DFT results

When rhombohedral PdNb3S6 (R-3, #148) is calculated with r2SCAN meta-GGA, the plasma frequency is 3.31 eV, the rms Fermi velocity is 3.26 ×10⁵ m/s, the resistivity times mean free path is 15.2 ×10⁻¹⁶ Ω m², the lowest plasma frequency is 2.24 eV, the highest plasma frequency is 3.73 eV and the resistivity times mean free path along best axis is 12.2 ×10⁻¹⁶ Ω m². We ran r2SCAN meta-GGA on Pt2FeAl (P4/mmm) and found that its plasma frequency is 4.69 eV, its rms Fermi velocity is 5.92 ×10⁵ m/s, its resistivity times mean free path is 14.3 ×10⁻¹⁶ Ω m², its lowest plasma frequency is 4.65 eV, its highest plasma frequency is 4.79 eV and its resistivity times mean free path along best axis is 13.9 ×10⁻¹⁶ Ω m². We ran r2SCAN meta-GGA on orthorhombic Mg2PdPt (Cmmm, #65) and found that its plasma frequency is 6.86 eV, its rms Fermi velocity is 11.8 ×10⁵ m/s, its resistivity times mean free path is 12.8 ×10⁻¹⁶ Ω m², its lowest plasma frequency is 6.24 eV, its highest plasma frequency is 7.94 eV and its resistivity times mean free path along best axis is 9.29 ×10⁻¹⁶ Ω m². We ran r2SCAN meta-GGA on hexagonal MgCuGa (P-62m, #189) and found that its plasma frequency is 5.76 eV, its rms Fermi velocity is 8.43 ×10⁵ m/s, its resistivity times mean free path is 13.9 ×10⁻¹⁶ Ω m², its lowest plasma frequency is 5.50 eV, its highest plasma frequency is 6.26 eV and its resistivity times mean free path along best axis is 12.7 ×10⁻¹⁶ Ω m². When Mn3NiPt4 (I4/mmm) is calculated with r2SCAN meta-GGA, the plasma frequency is 3.59 eV, the rms Fermi velocity is 4.35 ×10⁵ m/s, the resistivity times mean free path is 19.5 ×10⁻¹⁶ Ω m², the lowest plasma frequency is 1.66 eV, the highest plasma frequency is 4.24 eV and the resistivity times mean free path along best axis is 14.6 ×10⁻¹⁶ Ω m². When VMoPt2 (Cmmm) is calculated with r2SCAN meta-GGA, the plasma frequency is 4.38 eV, the rms Fermi velocity is 3.71 ×10⁵ m/s, the resistivity times mean free path is 11.4 ×10⁻¹⁶ Ω m², the lowest plasma frequency is 4.13 eV, the highest plasma frequency is 4.65 eV and the resistivity times mean free path along best axis is 9.64 ×10⁻¹⁶ Ω m². We ran r2SCAN meta-GGA on Zr4Ni2In5 (P2/m) and found that its plasma frequency is 2.83 eV, its rms Fermi velocity is 3.82 ×10⁵ m/s, its resistivity times mean free path is 25.2 ×10⁻¹⁶ Ω m², its lowest plasma frequency is 2.16 eV, its highest plasma frequency is 3.80 eV and its resistivity times mean free path along best axis is 15.3 ×10⁻¹⁶ Ω m². We ran r2SCAN meta-GGA on tetragonal Sr2Ni3IrSb4 (P-4m2, #115) and found that its plasma frequency is 3.68 eV, its rms Fermi velocity is 4.00 ×10⁵ m/s, its resistivity times mean free path is 16.3 ×10⁻¹⁶ Ω m², its lowest plasma frequency is 2.22 eV, its highest plasma frequency is 4.23 eV and its resistivity times mean free path along best axis is 12.5 ×10⁻¹⁶ Ω m². We ran r2SCAN meta-GGA on GdRu2 (P63/mmc) and found that its plasma frequency is 3.80 eV, its rms Fermi velocity is 3.23 ×10⁵ m/s, its resistivity times mean free path is 11.7 ×10⁻¹⁶ Ω m², its lowest plasma frequency is 3.71 eV, its highest plasma frequency is 3.85 eV and its resistivity times mean free path along best axis is 11.6 ×10⁻¹⁶ Ω m². We ran r2SCAN meta-GGA on monoclinic MgPd3Sb2 (C2/m, #12) and found that its plasma frequency is 3.56 eV, its rms Fermi velocity is 5.06 ×10⁵ m/s, its resistivity times mean free path is 20.8 ×10⁻¹⁶ Ω m², its lowest plasma frequency is 2.74 eV, its highest plasma frequency is 4.28 eV and its resistivity times mean free path along best axis is 14.9 ×10⁻¹⁶ Ω m². We ran r2SCAN meta-GGA on hexagonal Pd2As and found that its plasma frequency is 4.03 eV, its rms Fermi velocity is 4.21 ×10⁵ m/s, its resistivity times mean free path is 14.7 ×10⁻¹⁶ Ω m², its lowest plasma frequency is 3.82 eV, its highest plasma frequency is 4.13 eV and its resistivity times mean free path along best axis is 14.0 ×10⁻¹⁶ Ω m². When tetragonal Ca2PdCu3Ga4 (P-4m2, #115) is calculated with r2SCAN meta-GGA, the plasma frequency is 5.85 eV, the rms Fermi velocity is 7.54 ×10⁵ m/s, the resistivity times mean free path is 11.4 ×10⁻¹⁶ Ω m², the lowest plasma frequency is 4.14 eV, the highest plasma frequency is 6.53 eV and the resistivity times mean free path along best axis is 8.95 ×10⁻¹⁶ Ω m². We ran r2SCAN meta-GGA on LuMn6Ge6 (P6/mmm) and found that its plasma frequency is 2.06 eV, its rms Fermi velocity is 3.26 ×10⁵ m/s, its resistivity times mean free path is 39.4 ×10⁻¹⁶ Ω m², its lowest plasma frequency is 1.26 eV, its highest plasma frequency is 2.36 eV and its resistivity times mean free path along best axis is 30.6 ×10⁻¹⁶ Ω m². When cubic LaCu3Rh4O12 (Im-3, #204) is calculated with r2SCAN+U, the plasma frequency is 1.56 eV, the rms Fermi velocity is 2.74 ×10⁵ m/s, the resistivity times mean free path is 57.9 ×10⁻¹⁶ Ω m² and the spin polarisation of current is -100 %. We ran r2SCAN meta-GGA on cubic V2CrRu (Fm-3m, #225) and found that its plasma frequency is 4.28 eV, its rms Fermi velocity is 4.11 ×10⁵ m/s, its resistivity times mean free path is 12.2 ×10⁻¹⁶ Ω m² and its spin polarisation of current is 22 %. When monoclinic Sc3Zr2Ni2 (C2/m, #12) is calculated with r2SCAN meta-GGA, the plasma frequency is 2.39 eV, the rms Fermi velocity is 2.27 ×10⁵ m/s, the resistivity times mean free path is 20.9 ×10⁻¹⁶ Ω m², the lowest plasma frequency is 1.54 eV, the highest plasma frequency is 3.32 eV and the resistivity times mean free path along best axis is 11.7 ×10⁻¹⁶ Ω m².